rhombohedral ZnSnF₆ [R3̄]
functional: SCAN
calculated lowest direct bandgap: 4.497 eV

Ca2SnSe2S [Imm2], +1.5% biaxial strain in the (001) plane
functional: GGA-PBEsol
min. optical phonon freq. at Γ (imag. as negative): 49.91 cm⁻¹
average high-frequency dielectric constant: 10.06
static refractive index n(0) averaged over directions: 3.172

trigonal InGa₅Sb₅As [P3m1]
functional: optB86b-vdW
remark: doubtful: it includes the strain energy of another functional's geometry
ΔEf: -0.1 eV per atom

Sr2ZnCd3Ge2Si2 [C2]
functional: PET-OMAD-S (machine-learned potential)
ΔEf: -0.3 eV per atom

monoclinic CsGaSe₂ [C2/c]
functional: r²SCAN
ΔEf: -1.2 eV per atom

trigonal Ta₂W₇ [P3̄m1]
functional: HSE
density of states within about 0.2 eV of the Fermi energy: 0.281 states/eV per atom

monoclinic Sb₂Se₃ [P2₁/m]
functional: GGA-PBEsol
b-axis lattice constant: 3.987 Å
lattice constant c: 10.53 Å
mass per unit volume: 5.616 g/cc
average nearest-neighbour interatomic distance: 2.737 Å
conventional-cell β: 97.93 °
experimental value: Sb2Se3 (orthorhombic, Pnma): density 5.81 g/cm³ (298 K)

trigonal LaY₂NC₂ [P3̄m1]
functional: r²SCAN
density of states within about 0.2 eV of the Fermi energy: 1.049 states/eV per atom

tetragonal Nb₃Mo₄Cu [I4/mmm]
functional: HSE12
min. optical phonon freq. at Γ (imag. as negative): 92.58 cm⁻¹

α-PtO₂ [P3̄m1]
functional: HSE06+D3
V/N: 12 Å³ per atom

rhombohedral ordered AlAs₀.₈Sb₀.₂ [R3m]
functional: r²SCAN
conduction-band effective mass: 0.33 mₑ

Ni2HfGe2 [I4/mmm]
functional: PBEsol+DMFT
largest persistent d-electron local moment in the paramagnet: 0.056 Bohr magnetons
maximum equal-time d-shell moment: 0.967 Bohr magnetons
m*/m_band: 1.174